{"compound": "rock-salt CrN", "space_group": "Fm-3m", "system": "(001) surface, 6.1 Å film", "method": "HSE03", "remark": "not the ground state; doubtful: this k-mesh is coarse for a metal", "work function φ [eV]": 3.70}
{"compound": "Ag2Au7 (0001) surface", "space_group": "P-31m, #162", "system": "14.2 Å slab", "method": "HSE", "remark": "doubtful", "work function φ [eV]": 5.02}
{"compound": "Pt2CuZn", "space_group": "I4/mmm", "system": "(100) surface, 7.9 Å film", "method": "GGA-PBEsol", "work function φ [eV]": 5.12}
{"compound": "Al2Ti2Hf", "system": "thin film exposing the (100) face, around 7 Å in thickness, indices relative to the ordered structure's axes, outermost Al exchanged for Ga", "method": "HSE12s", "work function φ [eV]": 4.00}
{"compound": "Ti3Zr2Ge4 (010) surface", "space_group": "P21/c, #14", "system": "3.4 Å slab", "method": "r²SCAN", "work function φ [eV]": 3.46}
{"compound": "SnAlMn4C2 (11-20) surface", "space_group": "P-6m2, #187", "system": "5.9 Å slab", "method": "GGA-PBEsol", "remark": "not the ground state", "work function φ [eV]": 4.27}
{"compound": "VNi6Ge6", "space_group": "P6/mmm", "system": "(10-11) surface, 11.3 Å film", "method": "r²SCAN+rVV10", "work function φ [eV]": 4.91}
{"compound": "Cu8Ir (110) surface", "space_group": "I4/mmm, #139", "system": "10.8 Å slab", "method": "optB86b-vdW", "work function φ [eV]": 4.69}
{"compound": "GaReSi (110) surface", "space_group": "P4/nmm, #129", "system": "4.5 Å slab", "method": "WC", "work function φ [eV]": 4.51}
{"compound": "BiSb3Se4Te2", "system": "arsenic atom occupying a tellurium lattice site (next to 1 Bi and 5 Sb) in a sheet, site fraction 1/4", "method": "HSE", "remark": "doubtful", "work function φ [eV]": 5.90}
{"compound": "Pt3RhNb (001) surface", "space_group": "Cmcm, #63", "system": "5.8 Å slab", "method": "GGA-PBEsol", "work function φ [eV]": 4.98}
{"compound": "AuSrBa4 (110) surface", "space_group": "P21/m, #11", "system": "10.6 Å slab", "method": "MS0", "work function φ [eV]": 2.36}